Simulation summary

crystal & space group & method & result \\
\hline
Ni2AuIn & Fm-3m & DFT (r2SCAN) & D(E$_F$) with spin-orbit interaction 0.56 per eV per atom \\
Ti6AlBi & Amm2 & DFT (r2SCAN) & D(E$_F$) with spin-orbit interaction 0.72 per eV per atom \\
La2PdAu3Zn4 & P-4m2 & DFT (r2SCAN) & D(E$_F$) with spin-orbit interaction 0.63 per eV per atom \\
Sc$_3$Au$_9$Zn$_2$ & #71 & DFT (r2SCAN) & D(E$_F$) with spin-orbit interaction 0.45 per eV per atom \\
Ta$_6$NiRu$_5$ & #71 & DFT (r2SCAN) & D(E$_F$) with spin-orbit interaction 0.79 per eV per atom; cohesive energy with SOC 7.00 eV/atom \\
Ca$_4$AuSnN$_2$ & #38 & DFT (r2SCAN) & D(E$_F$) with spin-orbit interaction 0.21 per eV per atom \\
Y$_5$PtCu$_4$ & #123 & DFT (r2SCAN) & D(E$_F$) with spin-orbit interaction 0.60 per eV per atom; cohesive energy with SOC 4.54 eV/atom \\
Ni$_{15}$Zn$_4$Sn & #123 & DFT (r2SCAN) & D(E$_F$) with spin-orbit interaction 0.66 per eV per atom \\